DFT (PBEsol) run on NaAcPb2S4 (space group I4/mmm) (remark: doubtful) finished: mean electronic relative permittivity = 10.93, long-wavelength refractive index (mean over directions) = 3.306